First-principles data

- first transition state for Al–O bond cleavage in AlF2(H2O)-OAl(OH)2(H2O) (Al2O3 cluster model) by HF in water, 3 further explicit waters, etchant at 1 mol/L, a path on which the metal first binds the new group; at this point: Al-F forms: B3LYP-D4/C-PCM interatomic distance r(Al-O) for the bond to the departing group 1.798 Å, abs(ν_imag) 124 cm-1, forming Al–F bond distance 2.664 Å, entering group–reaction centre–leaving group angle 80 °
- an intermediate of the gas-phase ligand exchange Ni(dmap)2 + AlH3 → NiH(dmap) + AlH2(dmap), singlet, with both the old and the new bonds, off the path; dmap: 1-dimethylamino-2-propoxide: ωB97X-D3(BJ) (remark: spin-contaminated) r(Al–O) for the bond made in the reaction 1.74 Å, MBO(Al–O) for the bond formed during the reaction 0.99
- gas-phase Ta(CH3O)2(CH3)3 + Al(CH3)3 ligand-exchange product complex before dissociation into Ta(CH3O)(CH3)4 and Al(CH3O)(CH3)2, singlet: ωB97X-D3(BJ) r(Al–O) for the bond made in the reaction 1.83 Å, MBO(Al–O) for the bond formed during the reaction 0.62
- reactant complex (RC) for the ligand-exchange reaction HfH(CH3O)3 + AlH3 → HfH2(CH3O)2 + AlH2(CH3O) in the gas phase, singlet: ωB97X-D3(BJ) r(Al–O) for the bond made in the reaction 3.79 Å, MBO(Al–O) for the bond formed during the reaction 0.00